BaAgTeF in P4/nmm | r2SCAN+rVV10 | mass density: 6.65 g/cc | energy above the convex hull of competing phases: -57 meV atom⁻¹ | E_coh: 4.41 eV per atom